{"formula": "orthorhombic RbO2Cl", "sg": "Cmcm, No. 63", "case": "(001)-plane biaxial strain: +1%, cell clamped out of plane", "xc": "DFT (PBEsol)", "remark": "without LO-TO splitting", "maximum zone-center phonon frequency (no LO-TO splitting) [1/cm]": 822}
{"formula": "trigonal Ga3Ba3Ge2SbO14", "sg": "P321, No. 150", "xc": "r2SCAN-L", "calculated energy gap [eV]": 3.43}
{"formula": "tetragonal Ti2LiAs3", "sg": "P-4m2, No. 115", "xc": "hybrid DFT (HSE06)", "bulk modulus K [GPa]": 109}
{"formula": "tetragonal Li2NaKSe2", "sg": "P4mm, No. 99", "xc": "SevenNet-l3i5 (machine-learned potential)", "G_VRH [GPa]": 12.78, "VRH Young's modulus [GPa]": 32.96, "C11 [GPa]": 53.27, "C12 [GPa]": 8.73, "C13 [GPa]": 19.43, "C33 [GPa]": 34.18}